r²SCAN+rVV10 predicts that NH2 on alpha-cristobalite SiO2(101) bearing 4.9 surface Si-H bonds per nm² (molecular adsorption, coverage 0.61 nm⁻²) (remark: not checked against measurements; at best metastable, as a reacted form is lower in r2SCAN+rVV10) has an E_ads (negative for stable adsorption) of -0.14 eV.

r²SCAN+rVV10//rev-vdW-DF2 predicts that the reaction 5 ScCp3(g) + 3 SiCl4(g) + 27/2 H2(g) → Sc5Si3(s) + 15 CpH(g) + 12 HCl(g) (remark: this method missed its lab check, putting depositions too far uphill) has a reaction energy from total electronic energies of 21.02 eV, a free energy of reaction, ΔGr, at 200 °C and a partial pressure of 1 bar for each gas of 15.72 eV, a free energy of reaction, ΔGr, at 300 °C and a partial pressure of 1 bar for each gas of 14.47 eV and a free energy of reaction, ΔGr, at 400 °C and a partial pressure of 1 bar for each gas of 13.31 eV.

LAK on r²SCAN geometries gives an O atom (of a hydroxyl; neighbours In at 2.15 Å (which has 5 O), In at 2.23 Å (5 O), In at 2.44 Å (6 O); H at 0.983 Å; 0.98 Å from the defect) at interstitial H (charge +1; as a hydroxyl; nearest metals In at 2.6 Å, In at 2.8 Å, In at 2.9 Å, In at 2.9 Å and In at 3.1 Å) in a-InZnO (In:Zn = 5:1) (remark: such values missed their lab check; a learned potential made the glass) a nuclear quadrupole coupling constant C_Q of ¹⁷O of -6.22 MHz and a η (EFG) of 0.41.

binary-encounter-Bethe (BEB) theory on G0W0 levels//ωB97X-D3(BJ) predicts that gaseous BiH3 (name: bismuth trihydride) (remark: not checked against measurements) has an electron-impact ionisation rate coefficient for Maxwellian electrons at kT = 2 eV of 2.9e-16 m³/s, an electron-impact ionisation rate coefficient for Maxwellian electrons at kT = 3 eV of 2.3e-15 m³/s, an electron-impact ionisation rate coefficient for Maxwellian electrons at kT = 5 eV of 1.3e-14 m³/s and an electron-impact ionisation rate coefficient for Maxwellian electrons at kT = 10 eV of 5.9e-14 m³/s.

r²SCAN+rVV10 predicts that vacancy-compensated Er-doped Pca2₁ ZrO2, Er on 6.25% of cation sites and vacancies on 1.56% of O sites ((001) thin film, in-plane biaxial strain +2%, one Zr30Er2O63 quasirandom supercell, homogeneous ferroelectric switching with the path passing through the tetragonal polymorph) (remark: the tetragonal structure is no minimum here, so the path may pass by others) has an anion switching displacement relative to the cations (mean) of 0.490 angstrom and an effective charge of an anion over its travel of -1.88 e.

optB88-vdW//rev-vdW-DF2 predicts that the reaction AlCpCl2* → AlCl2* + (Cp)* on Al-terminated NiAl(100) (remark: this method puts whole depositions too far uphill; an adsorbate's ring lies on the surface, and has nearly left its metal) has a reaction energy with each species adsorbed separately of -0.36 eV.

PBEsol on HSE06 geometries gives a pair made of silver on the zinc site and magnesium on the zinc site in wurtzite zinc monoxide (charge +1, spin 1, about C1 symmetry, nucleus: O with 1 Mg at 1.93 Å, 2 Zn at 1.98 to 2.00 Å and 1 Ag at 2.09 Å, 2.09 Å from the atom with the most spin) (remark: the sign means little, as η is near 1) a ¹⁷O quadrupolar coupling constant CQ of 2.86 MHz.

HSE06 ΔSCF predicts that a Zr atom (bonded to 6 O at 2.07 to 2.29 Å; 2.1 Å from the defect's centre; 4.8 Å into the amorphous ZrO2 from the other interface) at an O vacancy (charge 0; 5.5 Å into the amorphous ZrO2 from the interface) in a stack of amorphous Al2O3 with an amorphous ZrO2 overlayer (remark: atoms' shifts narrowly missed their lab check; one small model of the interface) has a ΔEB(Zr 3d) relative to the same atom in the defect-free system of -1.27 eV.

r²SCAN predicts that a pair made of lanthanum on the zirconium site and niobium on the zirconium site in monoclinic zirconium(IV) oxide (P2_1/c, no. 14) (charge state 0) (remark: such values missed their lab check) has an initial-state ΔBE(O 1s) vs. defect-free crystal (single atom at r = 0.7 Å from defect center) of 0.32 eV, an initial-state ΔBE(O 1s) vs. defect-free crystal (single atom at r = 2.4 Å from defect center) of 0.28 eV, an initial-state ΔBE(O 1s) vs. defect-free crystal (single atom at r = 2.5 Å from defect center) of -0.28 eV, an initial-state ΔBE(O 1s) vs. defect-free crystal (single atom at r = 2.6 Å from defect center) of -0.23 eV, an oxygen 1s initial-state core-level shift (CLS) in binding energy with respect to the pristine crystal, for the one atom with the lower value among 2 inequivalent types 2.9 Å from the center of the defect of 0.09 eV and an O 1s BE(defective) − BE(pristine), initial state only, single atom, higher-valued of 2 kinds of site at 2.9 Å from the defect centre of 0.59 eV.

TASK on r²SCAN geometries predicts that α-Ga2O3 (R-3c) doped with Cl on 2.08% of the O sites (1.3×10²¹ cm⁻³) (neutral dopants in a periodic supercell, undoped r2SCAN lattice parameters, without SOC) (remark: not checked against measurements) has a M_rms·V_cell for dopant scattering of electrons (q = 0.70 Å⁻¹, states 1.31 eV from Ec) of 2 eV Å³.

LAK with a full core hole on r²SCAN geometries gives an O atom (neighbours Zn at 1.96 Å (which has 4 O), In at 2.09 Å (4 O), In at 2.14 Å (6 O), Zn at 2.22 Å (5 O)) in amorphous In-Zn oxide (In:Zn = 1:1) (defect-free, quenched sample 5, 1 eV broadening, energy scale calibrated to ZnO's measured peak) (remark: not checked against measurements; a learned potential made the glass) a cross section at the 1st of 2 maxima in the O K-edge NEXAFS spectrum of 0.90 Mb and an O K-edge XAS peak cross-section (peak 2 of 2) of 0.35 Mb.

B2GP-PLYP-D3(BJ)//ωB97X-D3(BJ) gives the gas-phase dissociation La(NHMe)3 → La(NHMe)2 + NHMe (remark: not checked against measurements) a dissociation energy at 0 K of 3.67 eV.

LDA on r²SCAN+rVV10 geometries gives a free-standing (011) slab of nonpolar orthorhombic (Pbcn) HfO2 with 8 cation layers (top and bottom surfaces each with 3 H2O added per 38 Å², Miller indices of the 4.9 × 5.7 × 5.2 Å cell) (remark: not checked against measurements; sensitive to the arrangement of H) an abs(E_vac(top face) − E_vac(bottom face)) of 0.01 eV.

LAK on r²SCAN geometries predicts that an O atom (bonded to 2 In and 1 Zn; 3.66 Å from the defect) at an O vacancy with one H 3.6 Å away (charge -1; as H on metal; the missing O was bonded to 2 In and 1 Ga; the metals nearest to the vacant site are Zn at 1.5 Å, In at 1.9 Å, Zn at 2.1 Å, Zn at 2.6 Å and Ga at 3.0 Å) in amorphous InGaZnO4 quenched at 270 K/ps (remark: such values missed their lab check; a learned potential made the glass; metals trap two of the electrons, and in HSE06 such forms are almost never as stable as charge +1; includes a lasting rearrangement of the glass) has a nuclear quadrupole coupling constant C_Q of ¹⁷O of 4.73 MHz.

PBEsol ΔSCF on HSE06 geometries predicts that an added N atom (bonded to 1 Ga at 1.87 Å, 1 Al at 1.98 Å and 2 In at 2.09 to 2.20 Å; 0.6 Å into the amorphous InGaZnO4 from the interface) at an O vacancy with 2 N in place of 2 O beside it (charge +2; 0.8 Å into the amorphous InGaZnO4 from the interface) in a stack of amorphous InGaZnO4 with an amorphous Al2O3 overlayer (remark: atoms' shifts narrowly missed their lab check; one small model of the interface; includes a wider rearrangement of the stack) has a N 1s core-level binding energy referenced to the a-InGaZnO4 VBM (calibrated against one experimental line) of 394.95 eV.

rev-vdW-DF2 gives an ordered monolayer of the carboxylic acid C13H23F3O2 (R-COOH → RCOO* + ½ H2, R = 12,12,12-trifluorododecyl) on pristine Ir(111) (3.14 molecules/nm², 1 per cell) (remark: this kind of calculation missed its lab check; such tilts were far too large) a θ_tilt of the chains (vs surface normal) of 54 °.

HSE06 predicts that ruthenium on the aluminum site in ordered In0.25Al0.75As (P-43m, no. 215) (chemically ordered alloy) (remark: less sure for a partly filled d or f shell; a charge may not be stable) has an E(−1/−2) - E_VBM of 1.86 eV and an E_CBM - E(−1/−2) of 0.29 eV.

harmonic transition-state theory on optB88-vdW//rev-vdW-DF2 gives the dissociation of adsorbed HCOOH into adsorbed COOH and H on CH2CHCH2-precovered Mo(110) (2.7 CH2CHCH2 per nm²) (A = 1.12 nm²) (remark: the same calculation in rev-vdW-DF2 missed its lab check on clean surfaces' barriers; the barrier may be far too high, as the path may not begin at the reactant's lowest pose) a lg(k_fwd/s⁻¹) at 200 °C of 9.7, a lg(k_fwd/s⁻¹) at 300 °C of 10.4 and a lg(k_fwd/s⁻¹) at 400 °C of 10.8.

RPBE//rev-vdW-DF2 gives the dissociation step *CH2CCH → *CH2C + *CH on the (111) facet of Pt (remark: not checked against measurements) a reaction energy with each species adsorbed separately of -0.59 eV.

ωB97M-V//r²SCAN+rVV10 predicts that the reaction SiH3* → SiH2* + H* (decomposition of an adsorbed fragment; the group's H moves to a surface C atom that is bonded to its site) at the two atoms of one dimer (C-SiH3 and bare C) on 2×1-reconstructed diamond(001) surface, otherwise fully H-terminated (surface supercell of 1.01 nm²) (remark: not checked against measurements) has an E_rxn of -0.57 eV.

ωB97M-V/SMD//B3LYP-D4 predicts that Ge–Ge bond scission by OH⁻ in water for the germanium model cluster Ge(GeH3)(OH)2–GeH3 (4 additional explicit H₂O, etchant at 1 mol L⁻¹, associative reaction path) (remark: this method missed its lab check) has a Gibbs free energy of association of the separated reactants into the reactant complex at 25 °C of 5.5 kJ/mol, a free energy of TS1 (Ge–O formation with H transfer) relative to the isolated reactants at 25 °C of 30.2 kJ/mol, a free-energy difference at 25 °C (first intermediate, an adduct, minus separated reactants) of 25.5 kJ/mol, a ΔG‡ of TS2 (Ge–Ge scission, 25 °C) measured from the separated reactants of 54.3 kJ/mol, a relative free energy of the bond-cleaved second intermediate bearing a new group on its center (25 °C, sum of isolated reactants set to zero) of 44.1 kJ/mol and a Gibbs energy ΔG of transition state 3 (hydrogen transfer step) with respect to infinitely separated reactants at 25 °C of 68.2 kJ/mol.

r²SCAN+rVV10//rev-vdW-DF2 gives the splitting of surface-bound CH3CH2CH2CH into surface-bound CH3CH2CH2C and one hydrogen adatom on the silicon/titanium-terminated (131) face of C54 TiSi2 (a-axis shortest, c-axis longest) (remark: the same calculation in rev-vdW-DF2 missed its lab check) a forward barrier Ea,fwd, referenced to the adsorbed reactant of 0.88 eV.

ωB97M-V//ωB97X-D3(BJ) gives the pre-reaction complex of the gas-phase ligand exchange In(C2H5)2(CH3) + Zn(C2H5)2 → In(C2H5)3 + Zn(C2H5)(CH3) (spin multiplicity 1) (remark: not checked against measurements) a H_rel (298 K, separated reactants as zero) of -31.9 kJ/mol.

r²SCAN ΔSCF predicts that an O atom (neighbours Ga at 1.92 Å (which has 5 O), In at 2.05 Å (6 O), In at 2.08 Å (6 O); H at 2.19 Å; 2.19 Å from the defect) at interstitial H (charge -1; as H on metal; nearest metals Ga at 1.5 Å, In at 2.3 Å, Ga at 2.3 Å, Ga at 3.5 Å and Ga at 3.5 Å) in amorphous In-Ga oxide (In:Ga = 1:5) (remark: not checked against measurements; a learned potential made the glass; usually not the lowest form at this charge; includes a lasting rearrangement of the glass; without the cell's charged background, about 0.2 eV higher per unit of positive charge) has a ΔBE(O 1s) relative to the O mean in the defect-free film of -0.65 eV.

r²SCAN gives substitutional Au on the Ru site in amorphous Ru50Zr50 (mean value over the sites sampled) (remark: a learned potential made the glass) a QTAIM charge of Au of -1.51 e, a QTAIM atomic volume of Au of 23.8 Å³, a magnetic moment of Au of 0 Bohr magnetons and a minimum interatomic distance to Au of 2.76 angstrom.

PBEsol predicts that Ba-doped rock-salt CaO (8 Ba replacing Ca in 16 formula units) (one SQS supercell relaxed to zero stress, P1 symmetry, pseudocubic a ≤ b ≤ c) (remark: not checked against measurements; includes local shifts around the defects) has a mean Ca polar displacement along the a axis of 0.080 angstrom, an average polar shift of Ca in the b direction of 0.078 angstrom, a mean Ca polar displacement ⟨uc⟩ of 0.140 angstrom and a formal-charge ionic polarization of 17.0 μC/cm².

ωB97M-V/SMD//B3LYP-D4 predicts that the aqueous cleavage of the Al-O bond of AlF2(H2O)-OAl(OH)2(H2O) (a cluster model of Al2O3) by H2O2 (keeping its O-O bond) (3 further explicit waters, etchant at 1 mol/L, a path on which the metal first binds the new group) (remark: this method missed its lab check; the metal has fewer neighbors than in many solids, so may react far more easily than its film; the metal may hold too few waters; ωB97M-V's barriers on metals are below measured ones; forms with a further bridge, which can be much lower, were left out) has a largest free energy barrier at 25 °C measured from the reactants or any preceding minimum of 59.2 kJ/mol and a log₁₀(k_TST/s⁻¹) per bond (25 °C, [etchant] = 1 M) of 2.4.

r²SCAN predicts that an extra Be atom in organosilicate glass (SiCOH) with two methyl groups to three Si (charge 0, mean over cells' lowest sites) (remark: this method missed its lab check; the glass is a bond-switching model) has a minimum interatomic distance to Be of 1.42 angstrom.

PBEsol at r²SCAN's lattice gives a pair made of magnesium on the silicon site and scandium on the silicon site in 4H-carborundum (4H polytype, charge -1, Cs symmetry, local vibrational mode: the highest of 3, mostly of atoms other than the defect's Mg, in a phonon gap) (remark: its lab check passed, but had no case like this; the ground state's spin is unsure) a harmonic wavenumber ν̃ of 690 1/cm.

RPBE on r²SCAN geometries predicts that Hf migration by the vacancy mechanism in RuSi (Pm-3m) (on Si's site, paired with a vacancy of Si) (remark: the same calculation in r2SCAN missed its lab check) has an activation energy of diffusion at a fixed vacancy concentration of 3.38 eV.

rev-vdW-DF2//r²SCAN+rVV10 predicts that the reaction AlMe2* → AlMe* + Me* (further dissociation; following AlMe3 → AlMe2* + Me*; the grafted Al is bonded to two Si of the surface) on bare Si(100), with buckled dimers (p(2×2)) (1.18 nm² cell) (remark: not checked against measurements) has an activation energy Ea of 0.52 eV and a barrier ΔE‡ to the back reaction of 1.25 eV.

r²SCAN+rVV10//rev-vdW-DF2 predicts that the decomposition of adsorbed RhCl(CO) to adsorbed RhCl and CO over the rhodium (211) surface with 5.6 preadsorbed CO per square nanometer (A = 1.07 nm²) (remark: this method puts whole depositions too far uphill; an adsorbed state may be short-lived; the slab's lower magnetic state isn't used) has a reaction energy with each species adsorbed separately of -0.01 eV.